Calculated properties

- CsGe₃As₃ (Pnma): r2SCAN+rVV10 theoretical density 5.02 g/cc, energy above the lowest-energy combination of other phases -17 meV per atom, cohesive energy E_c 3.44 eV/atom
- Hg₂CdTeS₂ (Cmc2₁): r2SCAN+rVV10 theoretical density 6.92 g/cc, energy above the lowest-energy combination of other phases 69 meV per atom, cohesive energy E_c 2.24 eV/atom
- Cs2ZrSe3 (Cmcm): r2SCAN+rVV10 theoretical density 4.47 g/cc, energy above the lowest-energy combination of other phases -83 meV per atom, cohesive energy E_c 4.25 eV/atom
- ScCoGa₄ (Cmcm): r2SCAN meta-GGA theoretical density 6.76 g/cc, energy above the lowest-energy combination of other phases 56 meV per atom, cohesive energy E_c 3.76 eV/atom, electronic density of states at the Fermi level N(E_F) 0.33 per eV per atom
- CuGeAsSe (R3m): r2SCAN meta-GGA theoretical density 5.54 g/cc, energy above the lowest-energy combination of other phases -4 meV per atom, cohesive energy E_c 3.48 eV/atom, electronic density of states at the Fermi level N(E_F) 0.12 per eV per atom
- Y3Au4Zn2 (Amm2): r2SCAN meta-GGA theoretical density 10.51 g/cc, energy above the lowest-energy combination of other phases 9 meV per atom, cohesive energy E_c 4.01 eV/atom, electronic density of states at the Fermi level N(E_F) 0.58 per eV per atom
- Ti₂Cu₃ (I4/mmm): r2SCAN meta-GGA theoretical density 6.97 g/cc, energy above the lowest-energy combination of other phases 40 meV per atom, cohesive energy E_c 4.31 eV/atom, electronic density of states at the Fermi level N(E_F) 0.53 per eV per atom
- chalcopyrite MgGeP₂: r2SCAN meta-GGA theoretical density 2.99 g/cc, energy above the lowest-energy combination of other phases 4 meV per atom, cohesive energy E_c 3.49 eV/atom [experiment: MgGeP2 (sphalerite, F-43m): density 2.92 g/cm³ (298 K, X-ray)]
- VSbO5 (C2/c): r2SCAN+U theoretical density 4.16 g/cc, energy above the lowest-energy combination of other phases -34 meV per atom
- NaCl-type CsH: r2SCAN meta-GGA theoretical density 3.43 g/cc, cohesive energy E_c 1.77 eV/atom [experiment: density 3410 kg/m³ (298 K), cohesive energy 82 kcal/mol (atomization energy per formula unit)]
- MnRh (Pm-3m): r2SCAN meta-GGA theoretical density 9.38 g/cc, energy above the lowest-energy combination of other phases -91 meV per atom, cohesive energy E_c 4.75 eV/atom, electronic density of states at the Fermi level N(E_F) 0.81 per eV per atom
- WAlB (Cmcm): r2SCAN meta-GGA theoretical density 10.64 g/cc, energy above the lowest-energy combination of other phases -20 meV per atom, cohesive energy E_c 6.24 eV/atom, electronic density of states at the Fermi level N(E_F) 0.19 per eV per atom
- TaFeSi₂ (Pbam): r2SCAN meta-GGA theoretical density 9.40 g/cc, energy above the lowest-energy combination of other phases 28 meV per atom, cohesive energy E_c 5.92 eV/atom, electronic density of states at the Fermi level N(E_F) 0.47 per eV per atom
- Ag₃MoTe₄ (P4̄3m): r2SCAN+rVV10 theoretical density 6.01 g/cc, energy above the lowest-energy combination of other phases 151 meV per atom, cohesive energy E_c 3.20 eV/atom, electronic density of states at the Fermi level N(E_F) 0.29 per eV per atom
- Li₂TiN₂ (P3̄m1): r2SCAN meta-GGA theoretical density 3.41 g/cc, energy above the lowest-energy combination of other phases 22 meV per atom, cohesive energy E_c 4.71 eV/atom
- MnCo3Ga4 (I4/mmm): r2SCAN meta-GGA theoretical density 8.62 g/cc, energy above the lowest-energy combination of other phases 95 meV per atom, cohesive energy E_c 3.72 eV/atom, electronic density of states at the Fermi level N(E_F) 0.35 per eV per atom